Task: estimate the r²SCAN+rVV10 shifted to the HSE06 gap result for Re2O4Cl5 (P-1, #2).
Answer: calculated absorption onset relative to the band gap 0.01 eV, direct absorption onset at α = 10 μm⁻¹ 3.56 eV, direct optical absorption coefficient α at λ = 589 nm 0.00 per μm and ideal solar conversion efficiency of a 0.5 micron thick PV cell without phonon-assisted absorption 7.7 %

Task: estimate the DFT-r2SCAN result for Ac (actinium) (Fm-3m, #225).
Answer: unscreened Drude plasma energy 4.67 eV, energy of the lowest plasmon mode 7.61 eV, −ε′/ε″ (633 nm) 0.49, total solar absorptance of an opaque surface 33 %, visible light transmittance of a 10 nm film 26 % and mean imaginary dielectric constant ε₂ due to interband transitions at wavelengths of 800 to 2500 nm 45